First-principles data

Within PBEsol, Ca2ZnO3 (Immm) is found to have an elastic Debye temperature of 435.0 K.

Within PET-MAD-S 1.6 (machine-learned potential), FrK2NbO4 (I-42m) (+4.5% [110]/[001] shear strain) is found to have an energy relative to the unstrained cell of 1.060 meV/atom and a shear stress of 0.409 GPa.

Within MS-B86bl, CoNi2Cd (P4/mmm) is found to have a magnetic moment of 0.72 μB/atom.

HfZrSn2S4Se4 (C2/m) (on the lattice of HfZrTi2S4Se4) was studied in r2SCAN+rVV10, where its density of states within about 0.4 eV of the Fermi level equals 0.076 states/eV per atom.

Within GFN1-xTB (tight binding), TiSnPt2S8 (C2/m) (+0.8% strain applied along the [001] axis) is found to have a hole mass (harmonic mean over directions) of 0.684 m_e, an energy relative to the unstrained cell of 0.165 meV/atom and a uniaxial stress, positive in tension of 0.358 GPa.

Mg2NiCu (Fm-3m) was studied in HSE06, where its elastic constant C44 equals 61.76 GPa and its Poisson's ratio (Hill average) equals 0.303.

Rb2NaTa3O9 (P-3m1) was studied in PBEsol, where its mean electronic relative permittivity equals 5.632, its long-wavelength refractive index (mean over directions) equals 2.373 and its birefringence (extraordinary less ordinary index) equals -0.004.

Within M06-2X, Rb2LiCrI6 (P-3m1) (biaxially strained by -1.5% in the (0001) plane) is found to have a largest spin moment on one atom of 3.314 μB.